With harmonic transition-state theory on rev-vdW-DF2, we obtain for the reaction Rh(MeCp)* + O* → Rh(cyclo[C(CH2)CHCHCHCH])* + OH* on Rh(211) (remark: this method missed its lab check on barriers) a log10 k_fwd (s⁻¹ per site, unit coverages) at 200 °C of -0.3, a log10 k_fwd (s⁻¹ per site, unit coverages) at 300 °C of 2.0, a log10 k_fwd (s⁻¹ per site, unit coverages) at 400 °C of 3.6 and a log10 of the site-normalized backward rate constant in s⁻¹ at unit coverages, 300 °C of -1.8.
With PBEsol, we obtain for the TaC(100)-supported Ir_3 cluster (bare support) (unreacted with the surface) (remark: the same calculation in r2SCAN+rVV10 missed its lab check) an energy of the heaped or upright form less the flat-lying form of 1.34 eV.
With HSE06, we obtain for the F(i) defect in monoclinic As2Se3 (arsenic(III) selenide) (C2/m, No. 12) (remark: a lower state may be missing; this method missed its lab check) a highest stable charge state of 1 e and a minimum stable charge state of -1 e.
Calculations on the gas-phase reaction LaCl2(NH2) → LaCl2 + NH2 with a collision-limit estimate on ωB97M(2)//PBE0-D3(BJ) (remark: not checked against measurements) yield a log10(k∞,max/s⁻¹) at 200 °C of -28.3, a log10(k∞,max/s⁻¹) at 300 °C of -20.3 and a log10(k∞,max/s⁻¹) at 400 °C of -14.7.
With r2SCAN-D4//ωB97X-D3(BJ), we obtain for Ti⁺ production in the gas phase through e⁻ + TiS → Ti⁺ + S + 2e⁻ (remark: not checked against measurements) a thermochemical threshold Eth(0 K) of 11.65 eV.
Calculations on the gas-phase reaction BH2(OEt) → BH3 + MeCHO with transition-state theory on CCSD(T)//PBE0-D3(BJ) (remark: not checked against measurements; the saddle lies below the separated products) yield a lg(k∞/s⁻¹) at T = 200 °C of -10.0, a lg(k∞/s⁻¹) at T = 300 °C of -5.9 and a lg(k∞/s⁻¹) at T = 400 °C of -3.0.
Calculations on cleavage of hydrogen from surface-bound CHCHCHC, with CCHCHC and H both staying adsorbed, on C54-TiSi2(111) terminated by silicon with harmonic transition-state theory on optB88-vdW//rev-vdW-DF2 (remark: the same calculation in rev-vdW-DF2 missed its lab check on barriers; the surface itself rearranges) yield a log10 of the forward rate constant in s⁻¹ at 200 °C of 2.5, a log10 of the forward rate constant in s⁻¹ at 300 °C of 4.5, a log10 of the forward rate constant in s⁻¹ at 400 °C of 5.9 and a log10 of the site-normalized backward rate constant in s⁻¹ at unit coverages, 300 °C of 6.5.
With r2SCAN+rVV10, we obtain for the band of the torsion of OH bonded to Sn (3 modes per cell) on hydroxylated rutile SnO2(110), with 4.7 terminal OH and 4.7 bridging OH per nm² (1.3 nm² cell) (remark: such values missed their lab check in r2SCAN+rVV10) a lower end of the band's harmonic frequency range of 561 cm^-1 and a highest harmonic normal-mode frequency within the band of 575 cm^-1.
With harmonic transition-state theory on r2SCAN+rVV10//rev-vdW-DF2, we obtain for the conversion of Mo(NH)I3* and H* to Mo(NH)I2* and HI* on the mixed Mo–N termination of β-Mo2N(001) (remark: the same calculation in rev-vdW-DF2 missed its lab check on barriers; the program warned about an electronic state; close to its periodic image, so may depend on the cell's size; only an estimate, as no saddle converged) a log10 k_fwd (s⁻¹ per site, unit coverages) at 200 °C of -13.4, a log10 k_fwd (s⁻¹ per site, unit coverages) at 300 °C of -8.8, a log10 k_fwd (s⁻¹ per site, unit coverages) at 400 °C of -5.5 and a log10 of the site-normalized backward rate constant in s⁻¹ at unit coverages, 300 °C of 6.4.
Calculations on w-Al0.83Sc0.17N:La with La at 8.33% of cation sites (stress-free, one quasi-random Al36Sc8La4N48 cell) with PBEsol (remark: the same calculation in r2SCAN+rVV10 missed its lab check) yield a kt2 (electromechanical coupling) of 14.1 %.
With rev-vdW-DF2//r2SCAN+rVV10, we obtain for the reaction Si-H* + Ru(EtCp)2 → Si-Ru(EtCp)* + EtCpH (Ru(EtCp)2 = bis(ethylcyclopentadienyl)ruthenium) at a full inhibitor layer of butylphosphonic acid (bound by BuPO3H2 + H* → PC4H10O3* + H2; 5.1 per nm²) on Si(100)-(2×1), with one H on each dimer atom (1.18 nm² cell) (remark: not checked against measurements; a surface atom is drawn up, over an unknown barrier; from a constrained structure, not a true saddle; its electronic state is in doubt; other bonds change too) a transition-state energy relative to the separated reactants of 5.39 eV and a barrier height measured from the adsorbed state of 5.95 eV.
With LDA, we obtain for HfO2 in the antipolar Pbca phase with Mo substituting on 6.25% of cation sites and cation vacancies on 3.12% of cation sites compensating the charge (stress-free, one quasi-random Hf29Mo2O64 cell) (remark: not checked against measurements) a calculated bandgap (counting any defect levels) of 1.9 eV.